hexagonal tungsten(VI) oxide [P6/mmm, no. 191], Pt dopant on a W site, x_Pt = 11.1% by revTPSS -> M$_{tot}$ per cell 2 μ_B, highest spin moment of any atom 0.529 μ_B
Co$_2$HfSi$_2$ [I4/mmm, no. 139] by PBEsol+DMFT -> largest long-lived d-shell local moment in the paramagnetic state 0.121 μ_B, largest unscreened (instantaneous) d-shell local moment 1.348 μ_B